Simulation summary

According to RPBE, oxygen grain-boundary diffusion along the CSL Σ5 (210)[001] symmetric tilt boundary in face-centred cubic silver (remark: the same calculation in r2SCAN missed its lab check) has an E_seg relative to the most stable bulk Ag site (negative = bound) of -0.47 eV.